First-principles data

r²SCAN on HSE06 geometries run on monoclinic HfO2 (P21/c), tin-on-hafnium substitution neighboring a zirconium-on-hafnium substitution (Sn_Hf–Zr_Hf), charge -1, spin 1/2, about C1 symmetry (remark: this charge is never the stable one) finished: N↑ − N↓ summed over all Hf atoms = 0.09 electrons, N↑ − N↓ summed over all O atoms = 0.50 electrons, N↑ − N↓ summed over all Sn atoms = 0.39 electrons, N↑ − N↓ summed over all Zr atoms = 0.02 electrons
PBEsol on HSE06 geometries run on HfZrO4 (Pc), lanthanum-on-hafnium substitution neighboring a scandium-on-hafnium substitution (La_Hf–Sc_Hf), polar orthorhombic phase, Hf and Zr in alternate (001) planes, charge -1, spin 1/2, about C1 symmetry (remark: this charge is never the stable one) finished: N↑ − N↓ summed over all Hf atoms = 0.00 electrons, N↑ − N↓ summed over all La atoms = 0.04 electrons, N↑ − N↓ summed over all O atoms = 0.98 electrons, N↑ − N↓ summed over all Sc atoms = -0.01 electrons, N↑ − N↓ summed over all Zr atoms = 0.00 electrons
HSE run on quartz (SiO2) (P3221), hafnium-on-silicon substitution neighboring a sulfur-on-oxygen substitution (Hf_Si–S_O), charge -1, spin 1/2, about C1 symmetry (remark: this charge is never the stable one) finished: N↑ − N↓ summed over all Hf atoms = 0.41 electrons, N↑ − N↓ summed over all O atoms = 0.25 electrons, N↑ − N↓ summed over all S atoms = 0.12 electrons, N↑ − N↓ summed over all Si atoms = 0.22 electrons
DD-PBE0 on HSE06 geometries run on monoclinic ZrO2, hafnium-on-zirconium substitution neighboring an yttrium-on-zirconium substitution (Hf_Zr–Y_Zr), charge +1, spin 1, about C1 symmetry finished: N↑ − N↓ summed over all Hf atoms = 0.00 electrons, N↑ − N↓ summed over all O atoms = 2.07 electrons, N↑ − N↓ summed over all Y atoms = -0.01 electrons, N↑ − N↓ summed over all Zr atoms = -0.06 electrons